First-principles data

compound; space group; method; result
double perovskite lanthanum zinc titanate; -; r2SCAN; "shear modulus μ 73 GPa; E 190 GPa"
Pt₃NiTa₂; Pmmm, no. 47; r2SCAN; "shear modulus μ 88 GPa; E 237 GPa"
SnBa₃S₅; P4/ncc, no. 130; r2SCAN+rVV10; "shear modulus μ 23 GPa; E 58 GPa"
SnRbGeSiP₃; Cmc2₁, no. 36; r2SCAN+rVV10; "shear modulus μ 18 GPa; E 46 GPa"
Cu2Te; C2/m; LDA; "shear modulus μ 25 GPa; E 63 GPa"
Ba₂CaB₂O₆; C2/m, no. 12; r2SCAN; shear modulus μ 38 GPa
Ti₃₀N₃₁; P3m1, no. 156; r2SCAN; "shear modulus μ 197 GPa; E 483 GPa"
ZnAlIO6; P-31c; r2SCAN; "shear modulus μ 69 GPa; E 178 GPa"
lanthanum magnesium titanate (La₂MgTiO₆); P2₁/c, no. 14; r2SCAN+U; "shear modulus μ 91 GPa; E 228 GPa"
Zr₃₅La; P6̄m2, no. 187; r2SCAN; "shear modulus μ 38 GPa; E 100 GPa"
Hf₇TeO₁₆; C2, no. 5; r2SCAN; "shear modulus μ 66 GPa; E 160 GPa"
Hf15TiO9N15; R3; r2SCAN; "shear modulus μ 104 GPa; E 271 GPa"